Simulation summary

Within harmonic transition-state theory on optB88-vdW//rev-vdW-DF2, cyclo[CH(SiH)CHCHCHCH](ads) → cyclo[CH(Si)CHCHCHCH](ads) + H(ads) on the Ni-terminated (100) surface of δ-Ni₂Si, indexed with b < a < c (remark: the same calculation in rev-vdW-DF2 missed its lab check on barriers) is found to have a log10 of the forward rate constant in s⁻¹ at 200 °C of 12.9, a log10 of the forward rate constant in s⁻¹ at 300 °C of 13.0, a log10 of the forward rate constant in s⁻¹ at 400 °C of 13.1 and a log10 of the reverse rate coefficient in s⁻¹ per surface site at 300 °C, for unit coverages of the reacting species of 11.5. the F_O defect in a-In-Ga-Zn-O with a cation ratio of In:Ga:Zn = 1:1:2 (O site originally coordinated by Ga (1.83 Å) and three Zn (1.95, 1.97 and 2.05 Å)) was studied in HISS (remark: a learned potential made the glass; not checked against measurements; one site in one model), where its O vacancy filling energy relative to ½F₂ (q = 0 empty, q = +1 filled, EF at the CBM, negative if exothermic) equals -4.14 eV and its O vacancy filling energy relative to ½F₂ (q = +2 empty, q = +1 filled, EF at the CBM, negative if exothermic) equals -5.53 eV. Within r2SCAN on HSE06 geometries, the Zn_Si-V_Si associate in silicon (charge -1, spin 1/2, about Cs symmetry, nucleus: Si with 3 Si at 2.36 to 2.41 Å and 1 Zn at 2.76 Å, 3.62 Å from the atom with the most spin, mean of 2 alike) is found to have a spin-up minus spin-down electron count in the atom's Voronoi cell of 0.052 electrons. Within ωB97M-V//PBE0-D3(BJ), gaseous IrCl (remark: spin-orbit coupling is treated only roughly) is found to have a ground-state spin multiplicity, M = 2S + 1 of 3. Within HSE06-D3(BJ)//r2SCAN+rVV10 with a ωB97M-V cluster correction, the etch step (*O)SiF3 + H2S(g) → *OH + SiF3(SH)(g) (H2S breaking the last Si-O back bond; once the site has reacted with 2 HF) on a-SiO₂ (4.1 OH/nm²) (scission of the 1.60 Å bond at the Si with starting bonds Si-F 1.56, 1.57, 1.57 Å and Si-O 1.60 Å, in-plane cell area 1.45 nm²) (remark: not checked against measurements; a better way to the gas may need less; one patch of a glass that a learned potential made; one site of one small amorphous model; the surface is metastable, as it has a lower form) is found to have a desorption energy E_des of the volatile product of 0.55 eV. Within ωB97M-V/SMD//B3LYP-D4, the first transition state in the aqueous cleavage of the Sn-O bond of Sn(CH3)(OH)2-OSn(OH)2CH3 (a cluster model of a tin-oxo resist) by F⁻ (3 further explicit waters, etchant at 1 mol/L, a path on which the metal first binds the new group; at this point: Sn-F forms) is found to have a Sn-O Wiberg bond order (bond to the leaving group) of 0.55, an IAO atomic charge at the Sn centre of 1.85 e, an IAO charge on the leaving O of -0.87 e and a Wiberg bond index of the forming Sn–F bond of 0.07. Within DFT-r2SCAN, 4H-SiC (space group P6₃mc) in which In replaces 6.25% of the C atoms (3.0×10²¹ cm⁻³) (neutral dopant in a periodic supercell, hexagonal site with 4 Si neighbors, undoped r2SCAN lattice parameters, 3m site symmetry, without SOC) (remark: not checked against measurements; another form is close in energy, and other methods may prefer it; one dopant per cell can't show mixed charge states) is found to have a no. of free carriers per dopant (host conduction or valence band) of 0.00. Within DFT-r2SCAN, an O atom (of a hydroxyl; neighbours Ga at 1.90 Å (which has 4 O), Zn at 2.07 Å (5 O), In at 2.52 Å (5 O); H at 0.972 Å; 0.97 Å from the defect) at interstitial H (charge -1; as a hydroxyl; nearest metals Ga at 2.5 Å, Zn at 2.5 Å, Ga at 2.9 Å, Zn at 2.9 Å and Zn at 3.2 Å) in InGaZnO₄ (amorphous, low density, 4.75 g/cm³) (remark: such values missed their lab check; a learned potential made the glass; metals trap two of the electrons, and in HSE06 such forms are almost never as stable as charge +1; includes a lasting rearrangement of the glass) is found to have a ¹⁷O NMR quadrupolar coupling parameter C_Q of -6.52 MHz and an EFG tensor asymmetry of 0.59. Within r2SCAN-D4//ωB97X-D3(BJ), the gas-phase ligand exchange Pt(MeCp)(CH3)3 + BH3 → PtH(MeCp)(CH3)2 + BH2CH3 (remark: not checked against measurements) is found to have a ΔH‡(298 K) relative to separated reactants on the singlet surface of 41.4 kJ mol⁻¹. Within DFT-r2SCAN, an O vacancy near the interface of SiO₂ on Si₀.₅Ge₀.₅(001) strained to Si (0.7 Å inside amorphous SiO₂ from interface 2, site coordinated by 2 Si, Fermi level at the valence band maximum of Si₀.₅Ge₀.₅, relative to O₂ molecules) (remark: one site in one model; includes a wider rearrangement of the stack; the carrier is trapped on other atoms nearby; not converged with the cell's size; not checked against measurements) is found to have an E_form(q = -2) of 8.20 eV. Within DFT-r2SCAN, an In atom (bonded to 6 O at 2.10 to 2.28 Å) in amorphous In-Ga-Zn oxide (In:Ga:Zn = 3:1:1) (defect-free, quenched sample 3) (remark: such values missed their lab check, which had only other elements; a learned potential made the glass) is found to have a ¹¹⁵In quadrupolar coupling constant C_Q of -212 MHz and an EFG tensor asymmetry of 0.54. polar o-Hf₀.₅Zr₀.₅O₂ with 3.12% of the cations replaced by Sr and 1.56% of the O sites left vacant as compensation (single-domain (111) epitaxial film at +1% in-plane biaxial strain, single Zr₁₆Hf₁₅SrO₆₃ SQS, 1 ∥ long axis, 3 ∥ polarization defined relative to the fluorite phase) was studied in r2SCAN+rVV10, where its clamped-ion piezoelectric stress constant e33 equals 0.59 C/m², its e33, ionic part equals -1.96 C/m² and its clamped-ion elastic modulus C33 equals 417 GPa. Within DFT-PBEsol, Pca2_1 Hf₀.₅Zr₀.₅O₂:(La,Ce) with 6.25% La and 3.12% Ce on the cation sublattice and 1.56% charge-compensating V_O on the O sublattice (zero stress, single Zr₁₅Hf₁₄La₂CeO₆₃ SQS, single domain, axis 1 ∥ long axis, axis 3 ∥ P (fluorite reference)) (remark: not checked against measurements) is found to have a piezoelectric charge constant d33 of -2.6 pm/V, a piezoelectric charge constant d31 of -1.5 pm/V, a piezoelectric charge constant d32 of -2.5 pm/V, a piezoelectric charge constant d15 of -2.6 pm/V, a piezoelectric charge constant d24 of 9.1 pm/V and an effective piezoelectric coefficient d33,f of a clamped film along c of -4.01 pm/V. Within DFT-r2SCAN, N on O's site in amorphous In-Ga-Zn oxide (In:Ga:Zn = 1:3:2) (at an O site originally bonded to Ga at 1.84 Å, Zn at 1.88 Å, In at 2.22 Å) (remark: a learned potential made the glass; not checked against measurements, and a related check on crystals missed; one site in one model) is found to have a (-/+) defect level above the top of the valence band of 0.46 eV. the gas-phase dissociation MoO2Cl2(py) → MoOCl2(py) + O (py: pyridine) was studied in PBE0-D3(BJ)//ωB97X-D3(BJ) (remark: not checked against measurements; a ground state's spin is unsure), where its BDE(0 K) equals 5.30 eV. tetragonal (P42/nmc) ZrO2 with In on 12.5% of the cation sites and Nb on 12.5% of the cation sites (stress-free, one quasi-random Zr24In4Nb4O64 cell) was studied in DFT (LDA) (remark: the same calculation in r2SCAN+rVV10 missed its lab check; functionals disagree widely), where its mean static dielectric constant at fixed strain equals 56.6, its smallest principal component of the clamped static dielectric tensor equals 19.5, its middle principal static relative permittivity at fixed strain equals 59.1 and its maximum principal static dielectric constant, strain-clamped equals 91.3. the reaction PF₅(g) → PF₄(g) + F(g) was studied in PBE0-D3(BJ)//ωB97X-D3(BJ) (remark: not checked against measurements), where its BDE(0 K) equals 5.36 eV. adsorbed CH₂CCH₂ on Al/Rh-terminated RhAl(110) was studied in rev-vdW-DF2 (remark: this method missed its lab check), where its adsorbate binding energy (negative = attractive) equals -1.63 eV and its formation energy relative to CH₄(g) and H₂(g) equals 3.08 eV. Within PBE0-D3(BJ)/SMD//B3LYP-D4 with 12 explicit outer waters, the aqueous binding of HPO₄²⁻ to [Pb(H₂O)₆]²⁺ yielding [Pb(HPO₄)(H₂O)₃] + 3 H₂O (ligand, in any protonation state: phosphate) (remark: the same calculation in ωB97M-V/SMD missed its lab check; the method's mean absolute error on like measurements is 2.2 log units) is found to have a log K for binding at 25 °C of 6.5. The point defect Ir_In in c-indium oxide (substitutional site 8a, coordination number 6 with O ligands, mean bond length at the site 2.18 Å) was studied in DD-RSH-CAM (remark: spin-orbit coupling matters here, and is left out; less sure for a partly filled d or f shell; the carriers may be the host's own; a charge may not be stable; the host's gap may be too wide), where its (2+/4+) defect level above the top of the valence band equals 0.90 eV and its (2+/4+) defect level below the bottom of the conduction band equals 2.78 eV. a single Cu adatom on bare ZrN(100) was studied in r2SCAN+rVV10 (remark: the program warned about an electronic state), where its nearest-neighbor N distance at the lowest-energy site equals 2.05 angstrom, its vertical adatom height in the most favourable adsorption site, referenced to the clean surface's outermost atom equals 1.86 angstrom, its Bader charge at the preferred adsorption site equals -0.53 e and its adatom spin moment magnitude (Hirshfeld) at the preferred adsorption site equals 0.00 Bohr magnetons. An O atom (bonded to 2 Ga and 1 Zn; 2.70 Å from the defect) at interstitial H (charge -1; as a hydroxyl; nearest metals Zn at 2.4 Å, Ga at 2.5 Å, In at 2.5 Å, In at 3.0 Å and Ga at 3.2 Å) in amorphous oxide with a metal composition of In:Ga:Zn = 2:2:1 was studied in HSE06 on r2SCAN geometries (remark: such values missed their lab check; a learned potential made the glass; it may ionize in a larger cell; metals trap two of the electrons, and in HSE06 such forms are almost never as stable as charge +1), where its ¹⁷O NMR quadrupolar coupling parameter C_Q equals 5.04 MHz. Within harmonic transition-state theory on rev-vdW-DF2, C₂H₅(ads) → CH₃CH(ads) + H(ads) on the Ir(111) surface (remark: this method missed its lab check on barriers) is found to have a log10 of the forward rate constant in s⁻¹ at 200 °C of 10.2, a log10 of the forward rate constant in s⁻¹ at 300 °C of 10.6, a log10 of the forward rate constant in s⁻¹ at 400 °C of 10.9 and a log10 of the reverse rate coefficient in s⁻¹ per surface site at 300 °C, for unit coverages of the reacting species of 8.4. an interstitial O2 molecule in amorphous Ga-Zn oxide (Ga:Zn = 1:1) (at a site beside a void where it rests at charge 0 as a triplet O2 molecule, with O bonded to no metal, and O bonded to Zn at 2.39 Å) was studied in HSE06 (relaxed in HSE06) (remark: a learned potential made the glass; not checked against measurements, and a related check on crystals missed; one site in one model), where its correlation energy U equals -0.22 eV.